r2SCAN+rVV10 gives the (010) surface of Sb3AsS6 (Pmc21) (ending in S over As, S, S and Sb) an energy of filled surface states above the top of the valence band of 0.19 eV and a mean of the two principal surface stresses (tension positive) of 0.6 N/m.
r2SCAN+rVV10 gives a BaAg₄Te₃(102) slab (P4/mmm, no. 123) (outermost layer Ag, subsurface AgTe) an energy of filled surface states above the top of the valence band of 0.13 eV and a mean of the two principal surface stresses (tension positive) of 0.3 N/m.
r2SCAN+U gives a monoclinic Ba₂CoSi₂O₇(010) slab (outermost layer 2 Ba, subsurface 2 O) an energy of filled surface states above the top of the valence band of 0.14 eV and a mean of the two principal surface stresses (tension positive) of 0.0 N/m.
r²SCAN predicts that the (010) surface of Sn7GeO16 (Immm) (ending in 4 O over Sn7GeO8) has an energy of filled surface states above the top of the valence band of 0.41 eV and a mean of the two principal surface stresses (tension positive) of 0.7 N/m.